Computed values

Within DFT (r2SCAN), orthorhombic Ga₈Cu₃Lu₃ (Immm, #71) is found to have an electronic DOS at the Fermi energy of 0.29 per eV per atom.
tetragonal Ga₂InRh₅Y₂ (P4/mbm, #127) was studied in DFT (r2SCAN), where its L* value equals 79, its CIELAB a* equals -1, its b* value equals 12 and its chroma in the CIE L*a*b* colour space equals 12.